DFT results

LiSr4Si4N8F (space group P4nc), (110) surface, ending in half a plane of N over Si by DFT-r2SCAN -> energy of the lowest unoccupied surface state below the CBM 0.45 eV, mean in-plane tensile surface stress -0.5 N/m
rhombohedral La3BiO6 (space group No. 148), (21-34) face, terminated by LaO2 over La by DFT-r2SCAN -> energy of the lowest unoccupied surface state below the CBM 0.65 eV, mean in-plane tensile surface stress -0.1 N/m
monoclinic disodium cyanamide (space group No. 12), (20-1) face, terminated by N over Na by DFT-r2SCAN -> energy of the lowest unoccupied surface state below the CBM 0.29 eV, mean in-plane tensile surface stress 0.4 N/m
monoclinic BeSiAsP (space group No. 9), (010) face, terminated by SiAs over BeP by DFT-r2SCAN -> energy of the lowest unoccupied surface state below the CBM 0.63 eV, mean in-plane tensile surface stress 0.7 N/m
orthorhombic CuCoF4 (space group No. 65), (110) face, terminated by F over Co and, on the other side, terminated by F over Cu by r²SCAN+U -> energy of the lowest unoccupied surface state below the CBM 0.32 eV, mean direction-averaged surface stress (tensile positive) 1.9 N/m
orthorhombic La2Zn2O5 (space group No. 62), (001) face, terminated by 2 O over O by DFT-r2SCAN -> energy of the lowest unoccupied surface state below the CBM 0.27 eV, mean in-plane tensile surface stress -0.4 N/m
monoclinic K3NpO4(OH)2·2H2O (space group No. 14), (001) face, terminated by O2H over H by DFT-r2SCAN -> energy of the lowest unoccupied surface state below the CBM 0.15 eV, mean in-plane tensile surface stress 0.2 N/m
trigonal NiAs2O6 (space group No. 162), (0001) face, terminated by a half layer of Ni over 3 O by r²SCAN+U -> energy of the lowest unoccupied surface state below the CBM 0.62 eV, mean in-plane tensile surface stress -2.3 N/m
melilite-type Ba2CoGe2O7, (100) face, terminated by O over Ba by r²SCAN+U -> energy of the lowest unoccupied surface state below the CBM 0.14 eV, mean in-plane tensile surface stress 0.8 N/m
orthorhombic Ca2PO3N (space group No. 62), (010) face, terminated by O over Ca2PON by DFT-r2SCAN -> energy of the lowest unoccupied surface state below the CBM 0.94 eV, mean in-plane tensile surface stress 1.4 N/m
cubic Ga4AsP3 (space group No. 215), (100) face, terminated by a half layer of AsP over 2 Ga by DFT-r2SCAN -> energy of the lowest unoccupied surface state below the CBM 0.25 eV, mean in-plane tensile surface stress 1.5 N/m
orthorhombic Sc2GeS4 (space group No. 62), (102) face, terminated by Ge over 2 S by DFT-r2SCAN -> energy of the lowest unoccupied surface state below the CBM 0.52 eV, mean in-plane tensile surface stress 0.4 N/m